Simulation summary

Formula; System; Method; Remark; IP [eV]
ordered In0.5Ga0.5Se0.75Te0.25; two-dimensional (2D) nanosheet; HSE06@PBE; doubtful; 5.62
Sb2S3; two-dimensional (2D) nanosheet, +2% in-plane uniaxial strain perpendicular to the shortest lattice vector; PBEsol; -; 5.39
SnS; two-dimensional (2D) nanosheet, constrained to the PbS lattice; vdW-DF2; -; 4.91
Bi2MnSe2Te2; two-dimensional (2D) nanosheet; WC; -; 5.00
Bi2SnTe4; two-dimensional (2D) nanosheet; vdW-DF-C09; -; 5.16
CaHI; sheet; PBE; -; 6.83
ordered Hf0.5Ti0.5S3; two-dimensional (2D) nanosheet; HSE06; doubtful; 6.32
Hf2ZrSe6; sheet, +3% biaxial strain in its plane; PBE; -; 5.68
GeSe; two-dimensional (2D) nanosheet; LDA; -; 4.40
SnSSe; sheet; PBEsol; doubtful; 5.88
GeInSbTe4; two-dimensional (2D) nanosheet, constrained to the GeBiSbTe4 lattice; PBE; doubtful; 5.19
As2Se3; two-dimensional (2D) nanosheet, uniaxial strain of +2.4% parallel to the shortest primitive vector, no Poisson relaxation; WC; -; 5.28
GaS; two-dimensional (2D) nanosheet, constrained to the GaSe lattice; PBE; -; 6.08
ordered Sn0.5Ge0.5S0.5Se0.5; two-dimensional (2D) nanosheet, +1% in-plane biaxial strain; PW91; doubtful; 4.93
Sb2Te3; two-dimensional (2D) nanosheet; HSEsol; -; 5.39
InS; sheet; PBE; -; 5.75
ordered CdS0.5Se0.5; two-dimensional (2D) nanosheet; PBE0@PBE; doubtful; 5.64
Bi2Se3; sheet; PBEsol; -; 5.95
SnS2; two-dimensional (2D) nanosheet; LDA; -; 6.91
WS2; two-dimensional (2D) nanosheet; PBE; -; 5.72
PtZrS2Se2; two-dimensional (2D) nanosheet, +1.5% in-plane uniaxial strain perpendicular to the shortest lattice vector; TPSS; doubtful; 5.46
SnPbS2; two-dimensional (2D) nanosheet, -0.75% in-plane biaxial strain; RPBE; doubtful; 4.73
ordered AlTe0.25Se0.5S0.25; two-dimensional (2D) nanosheet; r2SCAN; doubtful; 5.73
MnCdCl4; two-dimensional (2D) nanosheet, -2% in-plane uniaxial strain perpendicular to the shortest lattice vector; PBE; -; 6.51